Simulation summary

According to r2SCAN+U, Ti₂ZrO₆ (Pnma) has a net magnetic moment of 0.0 μB/atom.